Simulation summary

Q: What does rev-vdW-DF2 give for the reaction HI* → H* + I* on Rh(111) precovered with 1.9 acac per nm² (1.57 nm² cell, acac: acetylacetonate) (remark: this method missed its lab check on clean surfaces' barriers; any barrier to entering the layer is left out; the saddle is mainly another motion than the bond's breaking)?
A: The ETS − E(gas-phase reactant) is -0.63 eV.

Q: What does r2SCAN on r2SCAN+rVV10 geometries give for one triplet O2 molecule in amorphous Zr2Al2O7 (at one cell's lowest site, centred 2.23 Å from the nearest atom of the undisturbed glass, closest contact O to O 2.29 Å) (remark: not checked against measurements; a learned potential made the glass; bonds of the glass change; the search can miss sites where the gas takes an electron or reacts)?
A: The gas insertion energy E_ins (w.r.t. the free gas, negative for binding) is 1.14 eV.

Q: What does B3LYP-D4/C-PCM give for the first transition state in the aqueous cleavage of the Si-N bond of Si(CH2SiH3)(OH)2-NHSiH3 (a cluster model of SiCN) by F⁻ with NH4⁺ (3 further explicit waters, etchant at 1 mol/L, its parts already together, associative path; at this point: Si-F forms)?
A: The r(Si–N_leaving) is 1.717 Å, the imag. freq. (abs. value) is 82 cm^-1, the incipient Si–F bond length is 2.440 Å and the angle between the forming bond and the leaving-group bond is 75 degrees.

Q: What does HISS give for the point defect Ir_{Si} in Si-I (total magnetic moment 0 μB for q = +1 and 1 μB for q = 0) (remark: from an extrapolated curve; such barriers missed their lab check, and real ones can be far lower)?
A: The classical electron-capture energy barrier from the crossing of the configuration-coordinate curves, initial charge +1 is 0.46 eV and the classical barrier to hole trapping by the defect in charge state 0, from configuration-coordinate curves is 0.79 eV.